Relaxed structures from a DFT study of randomly placed As atoms on Rh sites in Rh (Fm-3m); 2.9 per 100 lattice sites

They can include metastable forms, forms that only their symmetry keeps from distorting, and reference structures, such as a clean host or a free molecule. Many lattices were held, and may come from another functional. Learned potentials proposed many of the starting structures, and made any amorphous part.

A periodic cell (6 As and 202 Rh atoms), relaxed in PBEsol with the lattice free:
208
Lattice="3.7744 -9.452 9.4495 3.7723 -7.5673 -11.3443 13.2034 5.6712 0.0029" pbc="T T T"
Rh 13.199 -3.777 -9.452
Rh 17.014 -3.777 -9.47
Rh 15.098 -1.898 -9.452
Rh 5.643 -7.54 -9.439
Rh 7.539 -5.657 -9.42
Rh 11.327 -5.666 -9.443
Rh 9.44 -3.772 -9.444
Rh 3.769 -7.569 -7.555
Rh 7.552 -7.567 -7.564
Rh 11.327 -7.568 -7.552
Rh 5.673 -5.671 -7.568
Rh 9.44 -5.669 -7.556
Rh 13.199 -5.676 -7.555
Rh 16.987 -5.692 -7.562
Rh 11.321 -3.775 -7.556
Rh 15.108 -3.794 -7.576
Rh 13.206 -1.896 -7.556
Rh 15.085 -0.006 -7.559
Rh 5.645 -9.461 -7.548
Rh 9.448 -9.462 -7.546
Rh 7.551 -3.767 -7.546
Rh 5.661 -11.359 -5.664
Rh 9.437 -11.352 -5.671
Rh 7.548 -9.456 -5.673
Rh 11.329 -9.457 -5.665
Rh 5.659 -7.574 -5.674
Rh 9.435 -7.566 -5.668
Rh 13.201 -7.567 -5.673
Rh 16.977 -7.57 -5.674
Rh 3.792 -5.69 -5.706
Rh 7.545 -5.674 -5.666
Rh 11.315 -5.674 -5.661
Rh 15.092 -5.679 -5.671
Rh 5.659 -3.786 -5.675
Rh 9.436 -3.785 -5.669
Rh 13.209 -3.783 -5.679
Rh 16.97 -3.791 -5.664
Rh 7.556 -1.902 -5.694
Rh 11.313 -1.895 -5.668
Rh 15.095 -1.884 -5.664
Rh 13.19 -0.002 -5.674
Rh 9.43 -13.227 -3.785
Rh 7.538 -11.343 -3.79
Rh 11.315 -11.341 -3.781
Rh 15.092 -11.339 -3.787
Rh 5.664 -9.468 -3.784
Rh 9.441 -9.463 -3.784
Rh 13.199 -9.457 -3.783
Rh 16.977 -9.458 -3.782
Rh 3.783 -7.572 -3.778
Rh 7.549 -7.573 -3.787
Rh 11.32 -7.566 -3.776
Rh 15.089 -7.57 -3.785
Rh 18.863 -7.575 -3.778
Rh 5.662 -5.679 -3.786
Rh 9.441 -5.673 -3.783
Rh 13.206 -5.675 -3.784
Rh 16.977 -5.682 -3.781
Rh 3.764 -3.829 -3.814
Rh 7.541 -3.79 -3.785
Rh 11.312 -3.789 -3.778
Rh 15.092 -3.785 -3.785
Rh 5.68 -1.894 -3.797
Rh 9.424 -1.899 -3.777
Rh 13.197 -1.904 -3.783
Rh 7.557 -0.014 -3.818
Rh 11.314 -0.009 -3.775
As 15.08 -0.01 -3.785
Rh 13.194 1.886 -3.774
As 3.776 -2.024 -2.057
Rh 9.401 -15.09 -1.892
Rh 7.534 -13.217 -1.892
Rh 11.322 -13.226 -1.891
Rh 15.104 -13.199 -1.884
Rh 5.657 -11.349 -1.891
Rh 9.429 -11.346 -1.892
Rh 13.204 -11.342 -1.891
Rh 16.983 -11.344 -1.89
Rh 7.549 -9.458 -1.892
Rh 15.09 -9.453 -1.895
Rh 18.868 -9.46 -1.887
Rh 11.318 -9.449 -1.886
Rh 5.667 -7.576 -1.892
Rh 9.427 -7.564 -1.892
Rh 13.204 -7.564 -1.89
Rh 16.979 -7.57 -1.889
Rh 3.771 -5.701 -1.902
Rh 7.549 -5.688 -1.895
Rh 11.317 -5.677 -1.891
Rh 15.091 -5.675 -1.892
Rh 1.879 -3.784 -1.861
Rh 5.658 -3.786 -1.881
Rh 9.419 -3.784 -1.888
Rh 13.199 -3.787 -1.891
Rh 16.98 -3.789 -1.89
Rh 7.529 -1.891 -1.879
Rh 11.314 -1.911 -1.892
Rh 15.08 -1.907 -1.885
Rh 5.716 0.036 -1.923
Rh 9.421 -0.012 -1.888
Rh 13.183 -0.015 -1.882
Rh 11.319 1.89 -1.887
Rh 13.216 3.783 -1.868
Rh 7.542 -15.115 0.004
Rh 9.427 -13.222 0.002
Rh 7.544 -11.341 0.002
Rh 11.319 -11.344 -0.001
Rh 15.09 -11.326 0.008
Rh 5.659 -9.461 0
Rh 9.435 -9.459 -0.001
Rh 13.208 -9.454 0
Rh 16.981 -9.456 0.001
Rh 3.777 -7.573 -0.004
Rh 7.552 -7.574 -0.002
Rh 11.312 -7.557 -0.003
Rh 15.09 -7.564 -0.007
Rh 18.863 -7.567 0.007
Rh 5.677 -5.69 0.003
Rh 9.422 -5.665 -0.002
Rh 13.205 -5.674 -0.001
Rh 16.978 -5.678 -0.005
Rh 3.768 -3.906 -0.003
Rh 7.528 -3.773 -0.003
Rh 11.31 -3.789 -0.002
Rh 15.088 -3.795 0.003
Rh 9.421 -1.893 0.001
Rh 13.195 -1.908 0
Rh 2.121 -1.796 0.008
Rh 5.398 -1.786 -0.014
Rh 0.02 -0.007 -0.001
Rh 7.525 -0.025 0.013
Rh 11.311 -0.006 0.008
Rh 15.067 -0.025 0.001
As 3.78 0.268 -0.004
Rh 5.698 1.929 0.009
Rh 9.419 1.889 -0.001
Rh 13.203 1.895 0.007
Rh 11.326 3.784 0
Rh 7.548 -13.234 1.889
Rh 5.656 -11.339 1.884
Rh 9.43 -11.345 1.89
Rh 13.205 -11.341 1.89
Rh 7.549 -9.456 1.89
Rh 15.084 -9.456 1.879
Rh 11.316 -9.447 1.887
Rh 5.67 -7.574 1.896
Rh 9.43 -7.559 1.889
Rh 13.206 -7.561 1.888
Rh 16.968 -7.565 1.89
Rh 3.77 -5.702 1.897
Rh 7.546 -5.683 1.885
Rh 11.319 -5.673 1.89
Rh 15.094 -5.672 1.885
Rh 1.885 -3.79 1.871
Rh 5.655 -3.779 1.871
Rh 9.424 -3.779 1.884
Rh 13.204 -3.788 1.892
Rh 16.973 -3.781 1.89
Rh 7.52 -1.902 1.883
Rh 11.315 -1.9 1.895
Rh 15.089 -1.912 1.89
Rh 5.691 0.024 1.915
Rh 9.431 -0.008 1.889
Rh 13.2 -0.021 1.891
As 11.311 1.905 1.911
As 3.772 -2.018 2.05
Rh 7.547 -11.344 3.777
Rh 5.656 -9.459 3.778
Rh 9.435 -9.454 3.774
Rh 13.212 -9.451 3.777
Rh 3.776 -7.561 3.777
Rh 7.545 -7.563 3.772
Rh 11.322 -7.559 3.773
Rh 15.092 -7.565 3.77
Rh 18.858 -7.566 3.768
Rh 5.661 -5.672 3.779
Rh 9.432 -5.665 3.77
Rh 13.213 -5.672 3.783
Rh 16.968 -5.679 3.772
Rh 3.769 -3.821 3.813
Rh 7.545 -3.785 3.775
Rh 11.317 -3.775 3.773
Rh 15.095 -3.785 3.787
Rh 9.419 -1.893 3.779
Rh 13.205 -1.897 3.784
Rh 11.316 -0.008 3.789
Rh 15.087 -0.012 3.787
Rh 5.642 -11.354 5.656
Rh 7.554 -9.463 5.676
Rh 5.667 -7.562 5.665
Rh 9.433 -7.551 5.651
Rh 13.209 -7.564 5.668
Rh 3.777 -5.69 5.685
Rh 7.547 -5.658 5.655
Rh 11.32 -5.664 5.661
Rh 15.098 -5.663 5.683
Rh 9.431 -3.781 5.666
Rh 13.21 -3.786 5.669
Rh 16.976 -3.78 5.661
Rh 11.313 -1.9 5.671
Rh 15.088 -1.893 5.672
Rh 5.635 -9.431 7.54
Rh 7.556 -7.552 7.544
Rh 3.767 -7.554 7.557
As 11.329 -7.559 7.561
Rh 9.435 -5.655 7.555
Rh 13.201 -5.663 7.561
Rh 15.106 -3.765 7.561

A periodic cell (6 As and 202 Rh atoms), relaxed in PBEsol with the lattice free:
208
Lattice="3.7721 -7.5525 -11.343 -11.3321 3.7778 -7.5683 7.5567 11.3397 -3.7841" pbc="T T T"
Rh -1.891 3.789 -20.806
Rh -0.003 5.675 -20.8
Rh -5.676 -1.88 -18.914
Rh -3.778 0.004 -18.909
Rh -1.89 1.896 -18.912
Rh -3.779 3.782 -18.915
Rh -0.003 3.779 -18.92
Rh -1.89 5.67 -18.921
Rh 1.876 5.676 -18.901
Rh -0.008 7.565 -18.917
Rh -5.675 -3.775 -17.019
Rh -7.563 -1.889 -17.025
Rh -3.788 -1.887 -17.014
Rh -5.671 0.004 -17.024
Rh -1.899 -0.002 -17.003
Rh 1.884 0.009 -17.005
Rh -3.771 1.893 -17.031
Rh -0.011 1.898 -17.022
Rh 3.782 1.898 -17.01
Rh -1.888 3.789 -17.023
Rh 1.886 3.783 -17.019
Rh 5.66 3.79 -17.01
Rh -3.786 5.665 -17.028
Rh -0.006 5.668 -17.034
Rh 3.779 5.682 -17.016
Rh -1.905 7.559 -17.037
Rh 1.881 7.563 -17.03
Rh -0.012 9.452 -17.037
Rh -3.785 3.787 -15.15
Rh -0.021 7.554 -15.156
Rh 1.883 9.451 -15.168
Rh -3.784 -3.775 -15.128
Rh -0.008 -3.764 -15.11
Rh -5.674 -1.888 -15.136
Rh -1.893 -1.879 -15.115
Rh 1.887 -1.884 -15.122
Rh -7.567 0.002 -15.149
Rh -3.779 0.005 -15.139
Rh 0.006 0.009 -15.133
Rh 3.778 0.005 -15.121
Rh -5.67 1.888 -15.143
Rh -1.887 1.902 -15.128
Rh 1.888 1.901 -15.129
Rh 5.665 1.897 -15.12
Rh -0.003 3.784 -15.133
Rh 3.78 3.786 -15.127
Rh 7.557 3.782 -15.124
Rh -1.888 5.669 -15.143
Rh 1.885 5.664 -15.146
Rh 5.671 5.674 -15.128
Rh -3.786 7.554 -15.141
Rh 3.769 7.566 -15.126
Rh -1.891 9.45 -15.143
Rh -5.682 0.015 -13.273
Rh -7.552 1.887 -13.251
Rh -3.775 1.901 -13.253
Rh -5.671 3.776 -13.251
Rh -1.892 3.779 -13.255
Rh -3.786 5.662 -13.25
Rh -1.901 7.547 -13.256
Rh -3.793 9.448 -13.264
Rh 0.016 9.433 -13.262
Rh -1.883 11.365 -13.278
Rh -0.009 -5.662 -13.222
Rh -1.889 -3.772 -13.241
Rh 1.887 -3.769 -13.231
Rh -3.784 -1.883 -13.242
Rh 0.003 -1.885 -13.236
Rh 3.779 -1.876 -13.23
Rh -1.886 0.001 -13.243
Rh 1.884 0.008 -13.237
Rh 5.667 0.008 -13.234
Rh 0 1.902 -13.237
Rh 3.777 1.898 -13.237
Rh 7.552 1.896 -13.23
Rh 1.887 3.791 -13.24
Rh 5.673 3.779 -13.235
Rh 9.442 3.788 -13.236
Rh 0.005 5.694 -13.232
Rh 3.782 5.67 -13.241
Rh 7.551 5.671 -13.236
Rh -5.672 7.552 -13.246
As 1.86 7.562 -13.215
Rh 5.661 7.559 -13.235
Rh 3.781 9.446 -13.237
As -1.896 9.58 -11.486
Rh -7.561 -0.003 -11.362
As -3.775 0.001 -11.355
Rh 3.777 -0.001 -11.354
Rh -9.445 1.91 -11.372
Rh -5.664 1.882 -11.354
Rh -1.875 1.903 -11.357
Rh -7.556 3.788 -11.357
Rh -3.783 3.777 -11.356
Rh -1.901 5.649 -11.363
Rh -5.675 5.665 -11.363
Rh 9.434 5.677 -11.352
Rh -3.776 7.561 -11.353
Rh 7.545 7.569 -11.351
Rh -3.785 11.361 -11.36
Rh 1.879 -5.66 -11.345
Rh 0 -3.776 -11.338
Rh 3.781 -3.776 -11.347
Rh -1.888 -1.89 -11.345
Rh 1.886 -1.887 -11.346
Rh 5.669 -1.884 -11.345
Rh 0.001 0.006 -11.347
Rh 1.889 1.897 -11.347
Rh 5.656 1.898 -11.344
Rh 0.013 3.796 -11.348
Rh 3.773 3.79 -11.35
Rh 7.556 3.782 -11.341
Rh 1.876 5.677 -11.343
Rh 5.667 5.667 -11.346
Rh -0.117 7.609 -11.257
Rh 3.78 7.557 -11.331
Rh -5.656 9.446 -11.347
Rh 1.874 9.444 -11.344
Rh 0.012 11.347 -11.349
Rh -1.885 13.231 -11.349
Rh 1.891 -3.776 -9.452
Rh -0.003 -1.897 -9.462
Rh 3.772 -1.883 -9.461
Rh -5.673 -0.021 -9.474
Rh -1.882 0.001 -9.453
Rh 1.888 0.001 -9.46
Rh 5.659 0.002 -9.461
Rh -7.556 1.892 -9.474
Rh -3.77 1.897 -9.468
Rh -0.004 1.894 -9.455
Rh 3.779 1.891 -9.468
Rh -9.441 3.779 -9.461
Rh -5.674 3.772 -9.46
Rh -1.89 3.783 -9.458
Rh 5.663 3.781 -9.461
Rh -7.551 5.669 -9.454
Rh -3.786 5.651 -9.458
Rh 0.007 5.66 -9.451
Rh 3.778 5.672 -9.455
Rh 7.55 5.674 -9.457
Rh -5.659 7.555 -9.465
Rh 1.886 7.57 -9.451
Rh 5.669 7.566 -9.452
Rh -7.546 9.449 -9.458
Rh -3.755 9.429 -9.479
Rh 3.771 9.45 -9.453
Rh -1.879 11.328 -9.461
Rh 1.901 3.769 -9.448
Rh 0.026 9.475 -9.417
Rh 1.897 11.347 -9.438
Rh 0.001 13.238 -9.443
As -1.91 7.439 -9.318
Rh -1.887 -1.89 -7.563
Rh 1.887 -1.885 -7.573
Rh -3.783 -0.002 -7.569
Rh 0.001 -0.001 -7.567
Rh 3.777 -0.002 -7.572
As -5.655 1.885 -7.566
Rh -1.894 1.894 -7.565
Rh 1.899 1.896 -7.575
Rh 5.66 1.889 -7.573
Rh -7.563 3.779 -7.565
Rh -3.776 3.785 -7.557
Rh 0.001 3.779 -7.559
Rh 3.784 3.784 -7.561
Rh -5.676 5.664 -7.569
Rh 1.893 5.665 -7.565
Rh 5.657 5.67 -7.577
Rh 3.779 7.559 -7.565
Rh 7.543 7.568 -7.575
Rh -1.881 9.461 -7.557
Rh 5.664 9.453 -7.56
Rh 0.003 11.348 -7.554
Rh 3.787 11.336 -7.554
Rh -1.882 5.646 -7.532
Rh -3.797 7.555 -7.547
Rh 0.009 7.551 -7.546
Rh 1.894 9.444 -7.543
Rh 1.887 -3.774 -5.676
Rh 0.003 -1.885 -5.671
Rh -1.896 -0.009 -5.672
Rh 1.883 0.001 -5.683
Rh -3.766 1.887 -5.655
As 0.001 1.886 -5.669
Rh 3.775 1.891 -5.681
Rh -5.663 3.786 -5.667
Rh 1.896 3.789 -5.672
Rh -3.784 5.669 -5.67
Rh 0.012 5.666 -5.662
Rh 3.788 5.675 -5.672
Rh 1.904 7.559 -5.661
Rh 5.66 7.56 -5.675
Rh 7.558 9.447 -5.674
Rh 3.778 9.453 -5.675
Rh 5.67 11.34 -5.672
Rh -1.888 3.77 -5.643
Rh -0.004 0.003 -3.775
Rh -5.66 1.887 -3.78
Rh -1.886 1.893 -3.761
Rh 1.903 1.889 -3.777
Rh 0.013 3.788 -3.767
Rh 3.783 3.784 -3.781
Rh 1.9 5.673 -3.776
Rh 3.782 7.562 -3.782
Rh 5.661 9.46 -3.782
Rh -0.001 1.891 -1.893
Rh 1.898 3.784 -1.888
Rh 0 -0.001 -0.003

A periodic cell (6 As and 202 Rh atoms), relaxed in PBEsol with the lattice free:
208
Lattice="-0.0038 7.5539 11.3395 -0.0018 -11.3323 7.5605 15.1246 -0.0006 -0.0047" pbc="T T T"
Rh 11.335 0 -0.003
As 3.907 -1.895 1.76
Rh 7.572 -1.894 1.89
Rh 11.331 -1.889 1.882
Rh 15.116 -1.88 1.864
Rh 1.883 0.004 1.883
Rh 5.693 0.007 1.884
Rh 9.45 0.002 1.885
Rh 13.232 0.004 1.883
Rh 1.899 -5.659 3.779
Rh 5.686 -5.666 3.779
Rh 9.448 -5.671 3.786
Rh 13.218 -5.666 3.785
Rh 3.802 -3.805 3.798
Rh 7.56 -3.791 3.781
Rh 11.337 -3.79 3.778
Rh 15.115 -3.802 3.778
Rh 5.676 -1.895 3.785
Rh 9.449 -1.889 3.779
As 13.204 -1.89 3.776
Rh 3.756 -0.034 3.752
Rh 7.561 0.009 3.778
Rh 11.338 0.013 3.778
Rh 15.114 0.024 3.78
Rh 1.897 1.885 3.775
Rh 5.675 1.875 3.778
Rh 9.446 1.893 3.775
Rh 13.214 1.892 3.779
As 1.78 -1.884 3.918
Rh 1.893 -7.552 5.694
Rh 5.674 -7.555 5.67
Rh 9.444 -7.558 5.672
Rh 13.232 -7.557 5.675
Rh 3.786 -5.667 5.686
Rh 7.558 -5.663 5.678
Rh 11.34 -5.664 5.678
Rh 15.121 -5.663 5.677
Rh 1.886 -3.79 5.689
Rh 5.676 -3.778 5.675
Rh 9.451 -3.782 5.669
Rh 13.229 -3.77 5.681
Rh 3.79 -1.896 5.677
Rh 7.566 -1.89 5.67
Rh 11.326 -1.889 5.675
Rh 15.101 -1.889 5.71
Rh 1.885 0.011 5.693
Rh 5.666 -0.005 5.666
Rh 9.45 0.004 5.669
Rh 13.229 0.002 5.674
Rh 3.784 1.883 5.672
Rh 7.558 1.883 5.673
Rh 11.336 1.888 5.676
Rh 15.118 1.89 5.674
Rh 1.886 3.769 5.67
Rh 5.67 3.775 5.668
Rh 9.452 3.776 5.664
Rh 13.229 3.773 5.67
Rh 1.886 -9.45 7.55
Rh 5.679 -9.443 7.561
Rh 9.452 -9.445 7.554
Rh 13.223 -9.442 7.553
Rh 3.785 -7.554 7.554
Rh 7.566 -7.555 7.551
Rh 11.333 -7.556 7.555
Rh 15.117 -7.555 7.554
Rh 1.887 -5.666 7.582
Rh 5.679 -5.668 7.557
Rh 9.45 -5.667 7.561
Rh 13.224 -5.667 7.56
Rh 3.785 -3.782 7.567
Rh 7.565 -3.782 7.563
Rh 11.328 -3.781 7.561
Rh 15.12 -3.779 7.565
Rh 1.898 -1.881 7.57
Rh 5.675 -1.89 7.561
Rh 9.438 -1.89 7.563
Rh 13.212 -1.892 7.576
Rh 3.784 0.007 7.566
Rh 7.564 0 7.561
Rh 11.334 0 7.561
Rh 15.115 0.004 7.566
Rh 1.882 1.894 7.572
Rh 5.673 1.887 7.551
Rh 9.45 1.892 7.555
Rh 13.231 1.895 7.562
Rh 3.785 3.772 7.552
Rh 7.559 3.778 7.551
Rh 11.342 3.781 7.556
Rh 15.119 3.78 7.554
Rh 3.78 -9.451 9.442
Rh 7.565 -9.435 9.435
Rh 11.339 -9.444 9.433
Rh 15.114 -9.442 9.437
Rh 1.888 -7.559 9.443
Rh 5.669 -7.562 9.444
Rh 9.445 -7.557 9.446
Rh 13.234 -7.559 9.439
Rh 7.556 -5.668 9.45
Rh 11.338 -5.673 9.449
Rh 15.116 -5.672 9.449
Rh 1.888 -3.783 9.448
Rh 5.671 -3.78 9.447
Rh 13.228 -3.786 9.44
Rh 3.781 -1.891 9.444
Rh 7.553 -1.892 9.441
Rh 11.337 -1.893 9.445
Rh 15.119 -1.891 9.446
Rh 1.894 0.012 9.447
Rh 5.672 0.001 9.445
Rh 9.442 0.001 9.443
Rh 3.789 1.882 9.439
Rh 7.559 1.89 9.446
Rh 11.334 1.889 9.444
Rh 1.884 3.764 9.447
Rh 5.675 3.771 9.443
Rh 9.453 3.771 9.443
Rh 13.23 3.771 9.442
Rh 3.774 5.663 9.442
Rh 7.578 5.664 9.429
Rh 15.116 5.664 9.441
Rh 3.79 -5.672 9.452
Rh 9.448 -3.781 9.453
Rh 13.228 0.007 9.45
Rh -0.004 1.895 9.457
Rh 11.345 5.664 9.453
Rh 3.783 -7.577 11.338
Rh 7.555 -7.568 11.34
Rh 11.343 -7.562 11.337
Rh 15.112 -7.57 11.334
Rh 5.67 -5.674 11.338
Rh 9.446 -5.675 11.333
Rh 13.229 -5.668 11.335
Rh 3.792 -3.77 11.337
Rh 7.555 -3.773 11.336
Rh 11.338 -3.781 11.337
Rh 15.112 -3.777 11.335
Rh 1.888 -1.888 11.333
Rh 5.68 -1.883 11.329
Rh 9.45 -1.894 11.332
Rh 13.22 -1.888 11.332
Rh 0.001 -0.001 11.331
Rh 3.78 0.003 11.336
Rh 7.559 -0.006 11.333
Rh 11.336 -0.005 11.333
Rh 1.887 1.902 11.339
Rh 5.672 1.884 11.335
Rh 9.451 1.887 11.332
Rh 13.23 1.889 11.332
Rh 0.005 3.779 11.346
Rh 3.786 3.761 11.314
Rh 7.561 3.773 11.329
Rh 11.334 3.775 11.334
Rh 1.885 5.671 11.317
Rh 5.698 5.665 11.305
Rh 9.441 5.665 11.321
Rh 13.226 5.668 11.323
As 1.891 -5.665 11.356
Rh 3.781 -5.668 13.223
Rh 7.562 -5.664 13.218
Rh 11.338 -5.666 13.228
Rh 15.111 -5.67 13.227
Rh 1.889 -3.789 13.221
Rh 5.669 -3.779 13.227
Rh 9.444 -3.784 13.225
Rh 13.23 -3.781 13.227
Rh -0.004 -1.893 13.222
Rh 3.782 -1.885 13.226
Rh 7.559 -1.888 13.232
Rh 11.332 -1.892 13.228
Rh 1.886 0.008 13.226
Rh 5.666 0.004 13.223
Rh 9.446 -0.003 13.226
As 13.263 0.025 13.23
Rh 0.005 1.899 13.229
Rh 3.776 1.895 13.229
Rh 7.57 1.878 13.219
Rh 11.33 1.887 13.22
Rh 5.681 3.765 13.221
Rh 9.442 3.778 13.222
Rh 13.229 3.772 13.218
Rh 1.937 3.86 13.271
Rh 1.886 -5.67 15.121
Rh 5.682 -5.673 15.125
Rh 9.451 -5.667 15.116
Rh 13.224 -5.673 15.131
Rh 3.784 -3.782 15.116
Rh 7.557 -3.779 15.113
Rh 11.337 -3.778 15.116
Rh 15.115 -3.779 15.113
As 1.88 -1.89 15.099
Rh 5.667 -1.885 15.112
Rh 9.449 -1.89 15.118
Rh 13.23 -1.89 15.109
Rh 0.001 0.013 15.138
Rh 3.779 0.016 15.124
Rh 7.558 0.007 15.12
Rh 11.333 0.002 15.125
Rh 1.885 -3.768 17.006
Rh 5.672 -3.778 17.002
Rh 9.451 -3.773 17.001
Rh 13.226 -3.776 17.011
Rh 3.783 -1.882 16.994
Rh 7.553 -1.894 17.003
Rh 11.336 -1.892 17.004
Rh 15.111 -1.891 17.008
Rh 3.782 -3.769 18.881
Rh 7.561 -3.776 18.889
Rh 15.114 -3.779 18.891
